Simulation summary

[DFT-PBE] AlTaO4 (I-4m2): lowest optical phonon at the zone centre (negative if imaginary) = 168.2 cm⁻¹, mean electronic relative permittivity = 4.416, long-wavelength refractive index (mean over directions) = 2.101, birefringence (extraordinary less ordinary index) = 0.007
[PW91] Rb2K2Se3S3 (Cm): electron effective mass = 0.53 m_e
[DFT-PBEsol] defect chalcopyrite mercury gallium selenide, biaxial ε∥ = +1%, (001) plane: hole mass (harmonic mean over directions) = 0.217 m_e, energy relative to the unstrained cell = 0.514 meV/atom, mean in-plane stress, positive in tension = 0.387 GPa
[DFT-PBE] rhombohedral cesium germanium trichloride (R3m), +1.5% strain along the [1-100] axis, no transverse cell relaxation: calculated smallest direct gap = 2.167 eV
[DFT-PBE] LuFeAl (Amm2): volume = 17 Å³/atom
[WC] Li2VTe2 (P-4m2) (remark: doubtful: it includes the strain energy of another functional's geometry): formation energy = -0.5 eV/atom
[DFT (LDA)] HfWO4 (P21/c), -0.5% [010] uniaxial strain: lattice constant a = 5.673 Å, lattice constant b = 4.782 Å, lattice constant c = 5.713 Å, density = 10.20 g/cm³, mean distance to the nearest neighbour = 1.996 Å, shortest distance from Hf to its first shell of neighbours = 2.034 Å
[DFT (r2SCAN)] LiPd2Sn (Fm-3m): density of states within about 0.2 eV of the Fermi level = 0.378 states/eV per atom, mean Fermi velocity = 9.233 10⁵ m/s
[DFT-PBE] rutile hafnia (P42/mnm): calculated smallest direct gap = 3.895 eV [expt.: HfO2 (phase not stated): smallest direct gap 5.9 eV]
[DFT-PBEsol] CoNiO3 (R-3), -4.5% biaxial strain in the (0001) plane: volume = 8 Å³/atom
[revPBE+D3] SiO2 (silica) (Ima2), biaxial ε∥ = +1.5%, (001) plane (remark: doubtful: it relaxed to a cell whose proportions differ from the given one's by over 8%): hole mass (harmonic mean over directions) = 3.247 m_e, energy relative to the unstrained cell = 3.659 meV/atom, mean in-plane stress, positive in tension = 2.266 GPa
[r2SCAN+rVV10] Sn4S2SeTe (Pm): mean distance from the Sn site to its first shell of neighbours = 2.691 Å
[DFT (LDA)] RuNiGe4 (R-3m) (remark: doubtful: it includes the strain energy of another functional's geometry): formation energy = -0.2 eV/atom
[r2SCAN+D3(BJ)-ATM] InGa3TeSe3 (P3m1), +3.6% [1-100]/[11-20] shear strain: electron effective mass = 0.14 m_e
[MACE-MPA-0 (machine-learned potential)] ScZnAlC2 (P-4m2), under an applied pressure of 8 GPa (remark: without LO-TO splitting): highest zone-center phonon = 601 cm-1
[r2SCAN+D3(BJ)] Cd2Sn2AsP3 (Cm) (remark: doubtful: it includes the strain energy of another functional's geometry): energy relative to the C2 order = 30.97 meV/atom
[EAM (force field)] TaNi2 (I4/mmm), biaxial ε∥ = +2.25%, (100) plane: energy relative to the unstrained cell = -1.294 meV/atom, mean in-plane stress, positive in tension = -0.340 GPa
[DFT (LDA)] HfZrAl (Ima2): density of states within about 0.2 eV of the Fermi level = 1.040 states/eV per atom
[DFT-PBEsol] ordered Sc0.8Ga0.2N (R-3m) (remark: doubtful: it includes the strain energy of another functional's geometry): formation energy = -1.7 eV/atom
[DFT (r2SCAN)] SrCu2O3 (Cmmm), at 1.5 GPa: density of states within about 0.2 eV of the Fermi level = 0.302 states/eV per atom
[rev-vdW-DF2] SnGeSb4Te8 (C2/m), biaxial ε∥ = +1%, (100) plane: volume = 32 Å³/atom
[DFT-PBEsol] MgNiH2 (P4/mmm), biaxial ε∥ = +2%, (001) plane: lattice constant a = 3.317 Å, lattice constant c = 3.097 Å, density = 4.142 g/cm³, mean distance to the nearest neighbour = 1.811 Å, shortest distance from Ni to its first shell of neighbours = 1.659 Å, longest distance from Ni to its first shell of neighbours = 1.659 Å
[PET-OMat-S+D3(BJ) (machine-learned potential)] ordered In0.5Ga0.5As (Pmc21): formation energy = -0.2 eV/atom
[MEAM (force field)] Co3Cu2 (Immm): shear modulus (Hill average) = 72.79 GPa, Young's modulus (Hill average) = 191.0 GPa
[DFT-PBEsol] NbSi3C2Ge2 (P3m1), under an applied pressure of 15 GPa: lattice constant a = 2.975 Å, lattice constant c = 13.52 Å, density = 5.550 g/cm³, mean distance to the nearest neighbour = 2.055 Å, mean distance from the Nb site to its 10 nearest neighbours = 2.822 Å
[GLLB-SC] ZnSn2GeO4 (Cm): calculated smallest direct gap = 2.978 eV
[hybrid DFT (HSE06)] chalcopyrite copper gallium diselenide: calculated band gap = 1.1 eV [expt.: band gap 1.7 eV (chalcopyrite, direct)]
[PET-OMat-S (machine-learned potential)] NiSi2 (nickel disilicide) (Fm-3m), +5.4% [001]/[110] shear strain (remark: without LO-TO splitting): highest zone-center phonon = 318 cm-1
[PET-OMat-S (machine-learned potential)] BiAlO3 (R3m): volume = 12 Å³/atom
[DFT (r2SCAN)] LiAuCl2 (R-3m), in the LiAgCl2 lattice: electron effective mass = 0.38 m_e
[DFT (LDA)] PbSi2S (Cm), under an applied pressure of 4.5 GPa: volume = 19 Å³/atom
[DFT-PBE] Fe3Co2Ni (P2/m): volume = 11 Å³/atom